Computed values

When Cu substituting for Sc at the Σ11 (113)[1-10] symmetric tilt grain boundary in L12 Al3Sc (solute coverage of 1.81 nm⁻²) is calculated with r2SCAN meta-GGA, the minimum Cu-Al distance is 2.50 Å, the minimum Cu-Sc distance is 2.87 Å, the Bader partial charge on the Cu solute is -1.13 e and the change in grain boundary normal expansion with respect to the clean boundary is -0.16 Å.
We ran r2SCAN meta-GGA on the CsCl-type RuAl Σ3 (112)[1-10] symmetric tilt boundary with Cu replacing Al (solute coverage of 2.29 nm⁻²) (remark: a lower, rearranged form isn't counted) and found that its minimum Cu-Al distance is 2.52 Å, its minimum Cu-Ru distance is 2.56 Å, its Bader partial charge on the Cu solute is -0.11 e and its change in grain boundary normal expansion with respect to the clean boundary is -0.04 Å.
We ran r2SCAN meta-GGA on the CsCl-type NiAl Σ3 (112)[1-10] symmetric tilt boundary with Cu replacing Al (solute coverage of 1.24 nm⁻²) and found that its minimum Cu-Al distance is 2.44 Å, its minimum Cu-Ni distance is 2.47 Å and its change in grain boundary normal expansion with respect to the clean boundary is -0.02 Å.